Computed values

tetragonal Ni2TlSe2 in I4/mmm, #139, neutral Se-on-Tl antisite defect, 25-atom supercell, elemental reference states
functional: DFT (r2SCAN)
energy of formation: 1.4 eV

trigonal In3AlN3P in P3m1, #156, neutral vacant P site, 32-atom supercell, elemental reference states
functional: DFT-PBEsol
energy of formation: -0.4 eV

tetragonal SrMg8Ir4 in I4/mmm, #139, neutral Mg interstitial, 52-atom supercell, elemental reference states
functional: DFT (r2SCAN)
remark: doubtful
energy of formation: 2.1 eV

trigonal YAlSi in P31m, #157, neutral Si-on-Al antisite defect, 54-atom supercell, elemental reference states
functional: PET-OMAD-S (machine-learned potential)
energy of formation: 0.3 eV

monoclinic MgCd4Zn3S8 in Cm, #8, neutral Zn-on-Cd antisite defect (site 3 of 4), 32-atom supercell, elemental reference states
functional: r²SCAN+D3(BJ)-ATM
energy of formation: -0.4 eV

Nb5Ge in Cmmm, neutral Nb vacancy (site 1 of 3), 24-atom cell, Ge-rich
functional: r²SCAN+SOC
remark: doubtful: it includes the strain energy of another functional's geometry
energy of formation: 1.4 eV

triclinic Ga7N2P3As2 in P1, #1, neutral N interstitial, 28-atom supercell, elemental reference states
functional: hybrid DFT (HSE06)
remark: doubtful: it includes the strain energy of another functional's geometry
energy of formation: 2.1 eV

trigonal Ti2Mo2S7Te in P3m1, #156, neutral Mo-on-Ti antisite defect (6-fold site), 36-atom supercell, elemental reference states
functional: rVV10
remark: doubtful: the cell isn't fully relaxed
energy of formation: 1.5 eV

tetragonal ordered Hf0.5Ti0.5C in P4/nmm, #129, neutral C interstitial, 32-atom supercell, elemental reference states
functional: WC
remark: doubtful: it includes the strain energy of another functional's geometry
energy of formation: 2.7 eV

Bi4V2O11 in P-1, neutral O vacancy (site 4 of 6), 34-atom cell, from the pure elements
functional: DFT (r2SCAN)
energy of formation: 5.5 eV

Mg3HgS4 in Cmmm, neutral Mg vacancy (site 2 of 2), 32-atom cell, from the pure elements
functional: DFT (r2SCAN)
energy of formation: 5.0 eV

rhombohedral Ba2BiTaO6, neutral vacant Bi site, 40-atom supercell, elemental reference states
functional: DFT-PBEsol
remark: doubtful: the k-mesh, or the interpolation on it, may be too coarse
energy of formation: 4.4 eV